Crystal & Space group & Theory & Re(ε) at 633 nm & Imaginary part of the dielectric function at 633 nm \\
\hline
hexagonal BaSr$_{2}$Ag$_{6}$ & P6/mmm, #191 & DFT-r2SCAN & -8.9 & 13 \\
monoclinic Sr$_{3}$Pt$_{2}$Sb$_{4}$ & C2/m, #12 & r2SCAN+rVV10 & 2.5 & 11 \\
rhombohedral Ba$_{2}$MgAu$_{6}$Al & R$\bar{3}$m, #166 & DFT-r2SCAN & -5.8 & 15 \\
rhombohedral Zr$_{2}$V$_{3}$Co & R$\bar{3}$m, #166 & DFT-r2SCAN & -6.9 & 28 \\
tetragonal Sc$_{3}$Ag$_{2}$Al & P4/mmm, #123 & DFT-r2SCAN & -4.2 & 16 \\
monoclinic LaZn$_{11}$Ge & C2/m, #12 & DFT-r2SCAN & -20 & 39 \\
LaCu9Zn3 & C2/m & DFT-r2SCAN & -15 & 13 \\
CaNiCu2 & R3m & DFT-r2SCAN & -6.3 & 13 \\
tetragonal MoCu$_{5}$ & P4/mmm, #123 & DFT-r2SCAN & -14 & 18 \\
orthorhombic LaY$_{4}$Bi$_{5}$ & Immm, #71 & r2SCAN+rVV10 & 10 & 13 \\
Ba2Pt4SnGe3 & P-4m2 & DFT-r2SCAN & -7.4 & 16 \\
orthorhombic Hf$_{3}$Nb$_{2}$In$_{3}$ & Immm, #71 & DFT-r2SCAN & 3.3 & 29 \\
V2W3Mo4 & P-3m1 & DFT-r2SCAN & -0.68 & 26 \\
Ba2RhBi6 & P-3m1 & r2SCAN+rVV10 & -6.3 & 23 \\
hexagonal Sn$_{5}$Bi & P6/mmm, #191 & DFT-r2SCAN & -27 & 20 \\
cubic Zr$_{3}$Ta$_{3}$N & Fd$\bar{3}$m, #227 & DFT-r2SCAN & -1.7 & 21 \\
Mo2CoB2 & Immm & DFT-r2SCAN & 2.2 & 27 \\
rhombohedral Ni$_{2}$As$_{3}$ & R$\bar{3}$c, #167 & DFT-r2SCAN & -1.9 & 28 \\
hexagonal Sc$_{3}$IrGa$_{3}$Sn$_{2}$ & P$\bar{6}$2m, #189 & DFT-r2SCAN & 12 & 23 \\
Au3GaSn2 & I4/mmm & DFT-r2SCAN & -28 & 23 \\
SrCaY2S4 & P2/m & DFT-r2SCAN & -1.3 & 1.2 \\
MnCo & R-3m & DFT-r2SCAN & -5.1 & 22 \\
monoclinic La$_{6}$Sb$_{2}$PSe$_{3}$ & C2/m, #12 & r2SCAN+rVV10 & 7.2 & 3.7 \\
orthorhombic Ta$_{6}$W$_{5}$Ge & Immm, #71 & DFT-r2SCAN & 2.4 & 30 \\